Simulation summary

isolated neutral C–Sb atom pair, different orbitals for different spins, lowest state found
functional: scalar-relativistic r2SCAN
remark: the basis may hold a barely bound electron too tightly
net number of unpaired spins (0.15 Å apart): 1

isolated neutral K–Ba atom pair, different orbitals for different spins, lowest state found
functional: scalar-relativistic Hartree-Fock
remark: unlike r2SCAN's
net number of unpaired spins (0.3 Å apart): 3
net number of unpaired spins (1 Å apart): 5
net number of unpaired spins (1.2 Å apart): 5